Calculated properties

| Crystal | Space group | Functional | DOS at E$_F$ [per eV per atom] |
|---|---|---|---|
| tetragonal strontium rhodium phosphide (Sr$_2$Rh$_7$P$_6$) | P-42$_1$m, No. 113 | DFT-r2SCAN | 0.47 |